When the reaction H2O* → OH* + H* on Mo(111) is calculated with r²SCAN+rVV10//rev-vdW-DF2 (remark: the same calculation in rev-vdW-DF2 missed its lab check), the forward activation barrier from the adsorbed reactant is 0.54 eV and the E<sub>a</sub>,app (from the gas-phase reactant) is -0.36 eV.
We ran LAK on r²SCAN geometries on an In atom (neighbours O at 2.06, 2.12, 2.15, 2.17, 2.17 and 2.27 Å; nearest metal In at 3.11 Å; 3.91 Å from the defect) at an O vacancy (charge +1; the missing O was bonded to 1 In and 3 Zn; nearest metals Zn at 1.8 Å, In at 2.0 Å, Zn at 2.5 Å, Zn at 2.8 Å and Zn at 3.7 Å) in amorphous oxide with a metal composition of In:Ga:Zn = 5:1:6 (remark: not checked against measurements; a learned potential made the glass; it may ionize in a larger cell; the isotropic part lacks core polarization; this form is never the stable one in HSE06) and found that its isotropic hyperfine interaction with the indium-115 nucleus is 31.1 MHz, its smallest-magnitude eigenvalue of the In-115 hyperfine matrix is 29.2 MHz, its A<sub>mid</sub>(¹¹⁵In) (hyperfine principal value of intermediate magnitude) is 29.7 MHz and its A<sub>max</sub>(¹¹⁵In) (hyperfine principal value of largest magnitude) is 34.5 MHz.
When randomly located hydrogen interstitial defects (H_i) in cubic RhAl in Pm-3m, #221 (defect-to-lattice-site ratio 6.1:100) is calculated with PBEsol, the root-mean-square displacement of atoms from their ideal lattice positions is 0.07 angstrom, the largest principal strain against the perfect crystal at equal volume (in any cell, uncertain by up to 2 points) is 2.1 %, the mean coordination number (CN) of an interstitial with Rh atoms is 2 and the mean coordination number (CN) of an interstitial with Al atoms is 0.7.
When the decomposition of surface-bound WO<sub>2</sub>Cl<sub>2</sub> to surface-bound WOCl<sub>2</sub> and oxygen adatom on W(110) is calculated with rev-vdW-DF2 (remark: this method puts whole depositions too far uphill; a pose with a barely broken bond is lower), the reaction energy for separately adsorbed reactants and products is -0.67 eV.